Calculated properties

According to LDA, FeCoAl2 (space group Fm-3m) (at 5 GPa) has an electronic density of states near the Fermi level (within about 0.2 eV) of 0.872 states/eV per atom and a mean Fermi speed of 3.007 10⁵ m/s. At the PBEsol level, CuAu-type NbIr (under uniaxial strain of -1% in the [100] direction) shows an electronic density of states near the Fermi level (within about 0.2 eV) of 0.819 states/eV per atom, a mean Fermi speed of 6.209 10⁵ m/s, a strain energy per atom of 2.166 meV per atom and a tension-positive uniaxial stress of -3.974 GPa.